Computed values

r2SCAN+U predicts that TaTiRa$_2$O$_6$ [No. 139] has an average electron effective mass of 0.73 m₀.
HSE06 predicts that GaTl$_2$KF$_6$ [No. 225] has a calculated minimum direct energy gap of 5.89 eV, a calculated band-gap energy (incl. SOC) of 5.67 eV and a calculated direct gap E$_g$,dir with spin-orbit coupling included of 5.67 eV.
r2SCAN predicts that Al$_3$NbSc$_6$ [No. 11] has a resistivity × MFP, worst axis of 47.5 ×10⁻¹⁶ Ω m² and a current spin polarization of 6 %.
r2SCAN predicts that Ti2VFe [P4/mmm] has a Curie–Weiss temperature of -1170 K.
r2SCAN predicts that TiPdPt6 [P4/mmm] has a volume-normalized absorption cross section of a small nanosphere in water (400–700 nm) of 8.1 μm²/μm³ and a volume-normalized absorption cross section of a small nanosphere in water (700–1350 nm) of 3.2 μm²/μm³.
r2SCAN gives C14 Mg$_2$Ca a volume-normalized absorption cross section of a small nanosphere in water (400–700 nm) of 30 μm²/μm³ and a volume-normalized absorption cross section of a small nanosphere in water (700–1350 nm) of 2.3 μm²/μm³.
r2SCAN predicts that GaCu$_2$Y [No. 194] has a Drude plasma energy ħΩ_p of 5.02 eV, a square root of the mean-square Fermi velocity of 5.30 ×10⁵ m/s, an interconnect figure of merit ρλ of 11.9 ×10⁻¹⁶ Ω m², a min. plasma freq. of 3.57 eV, a largest principal plasma frequency of 5.60 eV and a ρ$_{0λ}$ along the best axis of 10.4 ×10⁻¹⁶ Ω m².
r2SCAN predicts that GaZn$_2$Ti$_2$ [No. 65] has a volume of 15.5 Å3/atom.
r2SCAN+rVV10 predicts that PaCs$_2$I$_5$Br [No. 107] has a maximum local spin magnetic moment μ$_{spin}$ within a sphere of 0.98 Bohr magnetons.
r2SCAN+U+rVV10 gives VInF$_3$ [No. 12] a maximum local spin magnetic moment μ$_{spin}$ within a sphere of 2.18 Bohr magnetons.
r2SCAN predicts that CaGeS$_2$ [No. 31] has a nearest-neighbour Ge–S distance of 2.51 Å and a nearest-neighbour Ca–S distance of 2.80 Å.
r2SCAN+rVV10 predicts that RbMgInCl6 [P312] has an effective mass of holes in the a–b plane of 4.7 m₀ and a m*$_h$,∥c of 40 m₀.
r2SCAN gives La4Pd5Au2 [P2/m] a shortest Au–Au distance of 2.76 Å, a nearest-neighbour Pd–Au distance of 2.78 Å, a shortest Pd–Pd distance of 2.81 Å and a nearest-neighbour La–Pd distance of 2.87 Å.
r2SCAN+rVV10 gives TcK$_2$Br$_6$ [No. 225] an EFG asymmetry (Br) of 0.01, a Br quadrupolar coupling constant C$_Q$ (absolute value) of 227 MHz and a highest ν$_{NQR}$(Br) of 114 MHz.
r2SCAN gives Sr2RhPtSn4 [Amm2] a color coordinate L* of 71, a redness (a*) of 0.00, a CIE b* of -1 and a C*$_{ab}$ of 1.
r2SCAN+U shifted to the HSE06 gap gives Fe$_4$Li$_8$O$_{11}$ [No. 1] a long-wavelength index of refraction of 2.16, an electronic contribution to the dielectric constant of 4.66, an index of refraction at 589 nm of 2.42, a double refraction at long wavelengths of 0.184, a birefringence value (Δn) at λ = 589 nm of 0.314 and a direct absorption onset at α = 1 μm⁻¹ of 2.20 eV.